Simulation summary

When SnPtGd (P$\bar{6}$2m, hexagonal) is calculated with r²SCAN, the nearest-neighbour bond length d(Pt–Sn) is 2.80 Å and the nearest-neighbour bond length d(Gd–Pt) is 3.05 Å.